## monoclinic HfO<sub>2</sub>, W<sub>Hf</sub> center, charge +1, spin 1/2, about C1 symmetry, nucleus: Hf with 7 O at 2.04 to 2.23 Å, 3.42 Å from the atom with the most spin
HSE06 hybrid DFT results
remark: hardly checked against measurements for such a metal; the isotropic part lacks core polarization
¹⁷⁷Hf principal hyperfine coupling constant (smallest in magnitude): 25.0 MHz
¹⁷⁷Hf principal hyperfine coupling constant (middle by magnitude): 25.8 MHz
¹⁷⁷Hf principal hyperfine coupling constant (largest in magnitude): 28.4 MHz